DFT results

Calculations on the (100) surface plane of Zr₄NiGe in I422, #97 (d_slab = 9.7 Å) with LDA yield a work function φ of 3.31 eV.
With r2SCAN, we obtain for the (110) surface plane of RbBaHgBi in F4̄3m, #216 (d_slab = 11.9 Å) an EA of 1.89 eV.